Compound; Space group; Case; Method; Remark; Result
Al4 Ga1 Se8; F-43m, #216; -; r²SCAN+rVV10; -; bulk modulus 60 GPa
CaTi2O5; Pnma; -; HSE; -; energy of formation -3.23 eV/atom
corundum-type divanadium trioxide; -; (01-12) surface; the study of adsorption in HSE06+D4 (starting from r²SCAN's structures); -; adsorption energy of H by HSE06+D4 0.13 eV
As4 Ga4 S1 Zn1; R3m, #160; (11-26) surface; r²SCAN; may be polar; surface energy 0.91 J/m2
C1 Pt1 Zr2; Cmcm, #63; -; GGA-PBEsol; -; net moment 0.00 μB/atom
F4 K1 S2 U2; I4/mmm, #139; (1 0 0) surface; r²SCAN; -; surface energy 0.62 J/m2
Al1 Mg1 O8 V4; F-43m, #216; -; r²SCAN; the magnetic order is undecided; net moment 0.00 μB/atom
Ca6GeO8; Fm-3m; -; r²SCAN+U, scaled to measurement; -; energy of Mn²⁺'s emission from r2SCAN+U 1.94 eV
Ag2 In6 Ni1; P-3m1, #164; -; GGA-PBEsol; -; volume 21.9 Å³/atom
Ca3GeSe3S; Pmn21; -; r²SCAN+rVV10; -; net moment 0.00 μB/atom
Eu3 Ga1 O1; I4/mcm, #140; -; r²SCAN; -; lead of parallel spins over the best other order -21 meV per magnetic atom
As1 Cd1 I1 Zn1; Pna21, #33; Li-for-Zn substitution; derived from HSE06, and from the study of a defect (r²SCAN+rVV10, against HSE06's band edges, with one trapped carrier's self-interaction removed); -; distance of the dopant's acceptor level from the nearer band edge 0.64 eV
Mo13N18; P-62m; -; r²SCAN; -; energy of formation -0.53 eV/atom
Cu3 In3 Mg2 S16 Si4; P-4, #81; -; r²SCAN; -; bulk modulus 45 GPa
Nb6Ni16Si7 G phase; -; -; r²SCAN; -; energy of formation -0.62 eV/atom
Cs20RhAs3S16F8; Amm2; -; HSEsol; -; energy of formation -1.51 eV/atom